Calculated properties

compound & symmetry & case & method & remark & result \\
\hline
hafnium molybdenum silicide HfMoSi$_4$ & P4/mmm, no. 123 & - & PET-MAD-S 1.6 (machine-learned potential) & - & wavenumber of the lowest-lying optical phonon at the Brillouin zone centre (negative if imaginary) 136.7 cm^-1 \\
GeBiTe3 & P-31m & Se substituting for Te, 1 in 18 & r²SCAN+D3(BJ) & - & calculated widest DOS gap near the Fermi level E$_F$ 0.694 eV; calculated HOMO-LUMO gap 0.694 eV \\
NbOBrI$_2$ & C2, no. 5 & neutral point defect v$_{O}$, 30-atom cell, from the pure elements & SevenNet-0+D3(BJ) (machine-learned potential) & - & E$_f$ 3.75 eV \\
cadmium mercury zinc selenide CdHg$_2$Zn$_2$Se$_5$ & I$\bar{4}$m2, no. 119 & (100) facet, 4.2 Å film & PET-OMat-S (machine-learned potential) & - & surface energy γ 0.16 J/m^2 \\
potassium gallium hydride KGaH & C2/m, no. 12 & point defect Ba$_{K}$, 1 in 24 & vdW-DF2 & doubtful: it includes the strain energy of another functional's geometry & energy of substitution -0.18 eV \\
NbMo$_4$ intermetallic & Fmmm, no. 69 & (010) facet, 4.5 Å film & PET-MAD-S 1.6 (machine-learned potential) & - & surface energy γ 2.67 J/m^2 \\
rubidium thallium iodide RbTl$_3$I$_4$ & Cmmm, no. 65 & neutral point defect O$_{i}$, 32-atom cell & LDA & - & calculated widest DOS gap near the Fermi level E$_F$ 1.887 eV; calculated HOMO-LUMO gap 1.887 eV \\
niobium vanadium oxide Nb$_2$VO$_6$ & P4$_2$/mnm, no. 136 & point defect Ti$_{V}$, 1 in 4 & HSE & not the ground state & electronic density of states near the Fermi level (within about 0.4 eV) 0.116 states/eV per atom; electron spin polarization in an energy window around E$_F$ 44.35 %; total spin moment m$_s$ of the cell 11 μ_B; largest local spin magnetic moment μ$_{spin}$ 2.263 μ_B \\
Y6RuO12 & R-3 & neutral O vacancy (next to 1 Ru), 38-atom cell & r²SCAN & - & mean outward displacement of first-shell atoms from the defect site 0.205 Å; largest atomic shift in the host crystal 0.235 Å \\
Mn2Fe2PdNi & Amm2 & - & r²SCAN & - & electronic density of states near the Fermi level (within about 0.4 eV) 0.850 states/eV per atom; electron spin polarization in an energy window around E$_F$ -40.72 %; largest local spin magnetic moment μ$_{spin}$ 3.427 μ_B \\
Ca$_3$Ni$_6$Cu$_2$Al intermetallic & C2/m, no. 12 & neutral point defect v$_{Ca}$ (16-fold site), 36-atom cell, from the pure elements & LDA & doubtful: it includes the strain energy of another functional's geometry & E$_f$ 2.59 eV \\
indium gallium antimonide In$_5$Ga$_2$Sb$_7$ & F222, no. 22 & point defect Cd$_{In}$ (site 2 of 3), 20% Cd & r²SCAN+SOC & - & electronic density of states near the Fermi level (within about 0.4 eV) 0.384 states/eV per atom \\
yttrium nickel oxide Y$_2$Ni$_2$O$_5$ & P4$_2$/m, no. 84 & - & PET-MAD-S 1.6 (machine-learned potential) & - & K$_0$ 168 GPa \\
CsGeSbBr$_6$ & P312, no. 149 & - & MGGAC & - & electron band mass 0.89 m_e \\
ZrTi3Ge2 & I4mm & - & BEEF-vdW & doubtful: it includes the strain energy of another functional's geometry & E$_{form}$ -0.61 eV/atom \\
hafnium niobium titanium carbide Hf$_2$Nb$_3$TiC$_6$ & C2/m, no. 12 & (100) facet, 4.8 Å film & PET-OMat-S (machine-learned potential) & - & surface energy γ 3.22 J/m^2 \\